Computed values

r2SCAN+rVV10 run on amorphous HfO2 at 6.7 OH per nm² with surface O-MoO2Br* formed via O-H* + MoO2Br2 → O-MoO2Br* + HBr, reaction MoO2Br* + H2 → MoHO2* + HBr, surface cell area 1.19 nm² (remark: not checked against measurements; one patch of a glass that a learned potential made) finished: activation barrier (from the adsorbed state) = 1.21 eV, transition-state energy (relative to the separated reactants) = 1.08 eV, reaction energy (from the separated reactants to the adsorbed products) = 1.02 eV, reaction energy (from the separated reactants to the separated products) = 1.48 eV, desorption energy of the gaseous product = 0.46 eV
ωB97M-V//r2SCAN+rVV10 run on dehydrated a-SiO2 (1.4 free OH nm⁻², strained and exposed Si), reaction RuCp2 → Ru(C5H5)* + C5H5* (opening one of the surface's Si-O bonds; RuCp2 = bis(cyclopentadienyl)ruthenium), surface cell area 1.45 nm² (remark: r2SCAN+rVV10 missed its lab check on barriers; an unconfirmed saddle; one patch of a glass that a learned potential made; the slab has a lower form) finished: activation barrier (from the adsorbed state) = 1.26 eV, transition-state energy (relative to the separated reactants) = 0.41 eV
r2SCAN+rVV10 run on amorphous MoO3 with 4.1 OH per nm² (a model of molybdenum's native oxide), carrying the product of O-H* + Mo(NtBu)2(NMe2)2 → O-Mo(NtBu)2(NMe2)* + HNMe2, reaction Mo(NtBu)2(NMe2)* + H2 → MoH(NtBu)2* + HNMe2, surface cell area 1.46 nm² (remark: not checked against measurements; from a constrained structure, not a true saddle; one patch of a glass that a learned potential made) finished: activation barrier (from the adsorbed state) = 1.03 eV, transition-state energy (relative to the separated reactants) = 0.93 eV
optB88-vdW//r2SCAN+rVV10 run on TiN(111), with a full layer of O in the places of the next N, and H on one O in three, reaction O-H* + Hf(OiPr)4 → O-Hf(OiPr)3* + iPrOH (Hf(OiPr)4 = tetraisopropoxohafnium), 1.62 nm² cell (remark: r2SCAN+rVV10 missed its lab check on barriers; a lower path may exist) finished: activation barrier (from the adsorbed state) = 0.12 eV, transition-state energy (relative to the separated reactants) = -2.84 eV
r2SCAN+rVV10 run on clean copper (111) surface, reaction C3H4F3S* → C3H4F3* + S* at a full inhibitor layer of CF3C2H4SH (bound by CF3C2H4SH → C3H4SF3* + ½ H2; 6.1 per nm²), surface cell area 1.48 nm² (remark: this method missed its lab check on layers' densities and losses; a structure isn't fully relaxed) finished: activation barrier = 1.54 eV
rev-vdW-DF2//r2SCAN+rVV10 run on a-Si3N4 with 4.3 NH2/nm² and 4.3 NH/nm², reaction N-H* + Y(MeCp)3 → N-Y(MeCp)2* + MeCpH (Y(MeCp)3 = tris(methylcyclopentadienyl)yttrium), surface cell area 1.16 nm² (remark: r2SCAN+rVV10 missed its lab check on barriers; its edge-sharing tetrahedra may be unusually reactive; one patch of a glass that a learned potential made; the reference surface relaxed to a lower form; the slab has a lower form) finished: activation barrier (from the adsorbed state) = 1.16 eV, transition-state energy (relative to the separated reactants) = -0.16 eV
RPBE//r2SCAN+rVV10 run on disordered RuO2 layer on Ru(0001), with 3.8 OH per nm² (a model of ruthenium's native oxide), reaction C6H6N* + H2 → aniline + H* at a full inhibitor layer of aniline (bound by aniline + OH* → C6H6N* + H2O; 3.8 per nm²), 1.57 nm² cell (remark: r2SCAN+rVV10 missed its lab check on layers' densities and losses; its electronic state is in doubt; one patch of a glass that a learned potential made) finished: activation barrier (from the adsorbed state) = 0.73 eV, transition-state energy (relative to the separated reactants) = 0.88 eV, reaction energy (from the separated reactants to the adsorbed products) = -0.70 eV, reaction energy (from the separated reactants to the separated products) = -0.47 eV, desorption energy of the gaseous product = 0.22 eV
HSE06-D3(BJ)//r2SCAN+rVV10 run on amorphous Ta2O5 with 4.7 OH per nm², carrying the product of Mo(cht)(CO)3 → Mo(cht)(CO)2* + CO, reaction Mo(cht)(CO)2* + H2 → Mo(cht)(CO)(H2)* + CO, 1.27 nm² cell (remark: not checked against measurements; one patch of a glass that a learned potential made; the ligand could probably leave far faster unaided; the slab has a lower form) finished: activation barrier (from the adsorbed state) = 1.81 eV, transition-state energy (relative to the separated reactants) = 1.66 eV